Simulation summary

formula  space group  case  functional  remark  isotropic hyperfine constant a(²⁵Mg) [MHz]  ²⁵Mg axial hyperfine parameter b (A∥ = a + 2b) [MHz]
MgO  -  Na–vacancy complex (NaMg–VO), charge 0, spin 1/2, about C4v symmetry, nucleus: Mg with 5 O at 2.03 to 2.09 Å, with the most spin  DD-PBE0 on HSE06 geometries  the isotropic part lacks core polarization  -15.9  -1.77
α-Al2O3  R-3c  Mg on Al's site next to N on O's site, charge +3, spin 1/2, about C1 symmetry, nucleus: Mg with 5 O at 1.89 to 2.16 Å and 1 N at 2.11 Å, part of the defect, 2.11 Å from the atom with the most spin  DD-PBE0 on HSE06 geometries  the isotropic part lacks core polarization  0.82  -0.68